{"compound": "rhombohedral ScSbIn₂O₆", "space_group": "#146", "system": "(2,2) superlattice", "method": "r2SCAN", "volume [Å^3/atom]": 13}
{"compound": "HfTiBr3Cl3", "space_group": "P-31m", "system": "2 + 2 superlattice", "method": "r2SCAN+D3(BJ)", "remark": "doubtful: the k-mesh, or the interpolation on it, may be too coarse", "spin polarization near the Fermi level [%]": 75.09, "largest local magnetic moment (spin contribution) [Bohr magnetons]": 1.299}
{"compound": "orthorhombic LiBaCaCuO₄", "space_group": "#25", "system": "(2,2) superlattice", "method": "HSE06", "volume [Å^3/atom]": 13}
{"compound": "D022 VPd₃", "space_group": "#139", "method": "PBEsol", "density of states N(E) averaged over approximately EF ± 0.4 eV [states/eV per atom]": 0.900, "spin polarization near the Fermi level [%]": 15.32, "largest local magnetic moment (spin contribution) [Bohr magnetons]": 0.348}